First-principles data

compound	symmetry	case	method	remark	surface energy [J/m^2]
orthorhombic Fe3MnNi3Pt	Imm2, No. 44	(010) face, 9.0 Å thick film	HISS	doubtful: it includes the strain energy of another functional's geometry	1.45
cubic In2NNi6	Fm-3m, No. 225	(111) face, 17.3 Å thick film	DFT-HSE06	doubtful: it includes the strain energy of another functional's geometry	1.43
tetragonal Cr8N	P42/mnm, No. 136	(100) face, 12.4 Å thick film	DFT-HSE06	doubtful: it includes the strain energy of another functional's geometry	3.46
orthorhombic ScTi3	Cmcm, No. 63	(001) face, 7.0 Å thick film	DFT (LDA)	doubtful: it includes the strain energy of another functional's geometry	2.06